Calculated properties

## COZr₂ in No. 166
HSE06 results
volume per atom: 12.5 Å^3/atom

## AlAs₂Ga₃Sb₂ in No. 25
PET-MAD-S 1.6 (machine-learned potential) results
remark: without LO-TO splitting
highest optical phonon frequency at Γ: 353 cm^-1

## Be₂F₅Rb in No. 5
PET-MAD-S 1.6+D3(BJ) (machine-learned potential) results
compression modulus: 24 GPa

## MoN₆W₅ in No. 187
MACE-MPA-0 (machine-learned potential) results
polycrystalline shear modulus in the Voigt-Reuss-Hill approximation: 211.7 GPa
VRH Young's modulus: 553.7 GPa
elastic stiffness constant C11: 767.0 GPa
elastic stiffness constant C12: 398.2 GPa
elastic stiffness constant C13: 259.1 GPa
elastic stiffness constant C33: 957.1 GPa

## Ca₆HfS₆Se₂ in No. 225
r²SCAN results
remark: without LO-TO splitting
highest optical phonon frequency at Γ: 305 cm^-1

## AlCaF₆ in No. 225, uniaxial [111] strain of +0.75%
PBEsol results
calculated band gap Eg: 0.00 eV

## Ca2ZnY in P4mm
r²SCAN results
E_form: -0.14 eV atom⁻¹

## C₄NbSi₂Ta in No. 156
PET-OMat-S (machine-learned potential) results
remark: without LO-TO splitting
highest optical phonon frequency at Γ: 724 cm^-1

## Sc6GaN7 in I4/mmm, on the lattice of Sc6InN7
HSE06 results
calculated band gap Eg: 1.12 eV

## B₂InMn₂ in No. 65
PET-OMat-S (machine-learned potential) results
lowest zone-center optical phonon frequency (negative if imaginary): 94.34 cm^-1

## AsGaIn₂P₂ in No. 119, (001) biaxial strain, ε∥ = +3%, ε⊥ = 0
GLLB-SC results
calculated band gap Eg: 0.63 eV

## Ba₄S₂SeTe in No. 47, [001] axis strained by +1.5%, remaining dimensions unchanged
PBEsol results
lowest zone-center optical phonon frequency (negative if imaginary): 37.03 cm^-1
mean high-frequency relative permittivity: 5.430
mean long-wavelength refractive index: 2.330